* rhombohedral IrBaGe2 (space group R-3m): MACE-MPA-0 (machine-learned potential) modulus of rigidity (Hill average) 21.17 GPa, Hill Young's modulus EH 58.24 GPa, elastic tensor component C11 137.5 GPa, elastic tensor component C12 78.49 GPa, elastic tensor component C13 44.36 GPa, elastic tensor component C33 108.2 GPa